## orthorhombic CsSnClI2 (space group Pmmm, no. 47)
revTPSS results
computed Eg: 1.7 eV

## SnSi7C8 (space group P3m1)
HSEsol results
computed Eg: 1.6 eV